{"compound": "a-InGaZnO4 cooled at a rate of 3 × 10¹² K/s", "system": "In atom (neighbours O at 2.09, 2.11, 2.13, 2.18 and 2.23 Å; nearest metal Zn at 2.97 Å; 2.16 Å from the defect) at an O vacancy holding one H (charge 0; as H on metal; the missing O was bonded to 3 In; nearest metals In at 2.1 Å, In at 2.1 Å, In at 2.2 Å, Zn at 2.9 Å and Ga at 3.5 Å)", "method": "r2SCAN", "remark": "a learned potential made the glass; it may ionize in a larger cell; this form is never the stable one in HSE06", "net s spin on the atom (in its PAW sphere) [electrons]": 0.031, "net p spin on the atom (in its PAW sphere) [electrons]": 0.028, "net d spin on the atom (in its PAW sphere) [electrons]": 0.007}
{"compound": "Ga2O3 (amorphous)", "system": "Ga atom (neighbours O at 1.81, 1.85, 1.89 and 1.90 Å; nearest metal Ga at 2.91 Å; 4.27 Å from the defect) at an O vacancy (charge +1; the missing O was bonded to 3 Ga; nearest metals Ga at 1.8 Å, Ga at 1.9 Å, Ga at 2.6 Å, Ga at 3.1 Å and Ga at 3.5 Å)", "method": "LAK on r²SCAN geometries", "remark": "a learned potential made the glass; this form is never the stable one in HSE06", "net s spin on the atom (in its PAW sphere) [electrons]": 0.006, "net p spin on the atom (in its PAW sphere) [electrons]": 0.007, "net d spin on the atom (in its PAW sphere) [electrons]": 0.001}